| Crystal | Space group | System | Method | Result |
|---|---|---|---|---|
| WCrCo2B2 | Pmn21 | (120) surface | r²SCAN | surface energy per unit area 3.05 J m-2 |
| LiBaAl3N4 | P42/m | - | an estimate of Ce³⁺'s light (r2SCAN+U ΔSCF and a learned potential's force constants) | estimated Stokes shift for trivalent cerium 0.08 eV; estimated PL linewidth of each Ce(III) doublet component at T = 300 K 124 meV |